First-principles data

At the r2SCAN+rVV10 level, Hf(NEtMe)4 adsorbed on dried amorphous SiO2, with strained, exposed Si and 1.4 free OH per nm² (coverage 0.69 per nm², intact) (remark: one small patch, and a learned potential made the glass; the surface is metastable, as it has a lower form; at best metastable, as a reacted form is lower in r2SCAN+rVV10) shows a shortest interfacial Hf-O bond, adsorbate Hf to substrate O of 2.28 Å, a shortest interfacial N-Si bond, adsorbate N to substrate Si of 1.88 Å, a closest H···N hydrogen-bonding contact, surface O-H as donor of 1.92 Å, a largest-magnitude change in Hf-N bond length on adsorption (signed) of 0.297 Å, a largest-magnitude change in C-N bond length on adsorption (signed) of 0.047 Å and a largest-magnitude change in C-H bond length on adsorption (signed) of -0.016 Å.

At the rev-vdW-DF2 level, HfBr4 on θ = 0.5 ML O (threefold hollows, 2×1) on W(110) (adsorbed without dissociation, 0.88/nm²) (remark: partly dissociated, with a bond stretched by over 18%) shows a shortest interfacial Hf-O bond, adsorbate Hf to substrate O of 2.04 Å.